formula  symmetry  case  method  remark  harmonic mean of the directional hole effective masses [m_0]
Rb2InGaAs2H2  #156  SL with (m, n) = (1, 1)  PBEsol  -  0.173
ReGaSi  P4/nmm  -  r2SCAN  doubtful  0.208
SrCaMo2O8  #2  SL with (m, n) = (2, 2)  r2SCAN  -  2.389
In3GaSe2S2  #6  -  PBEsol+D3(BJ)  -  0.377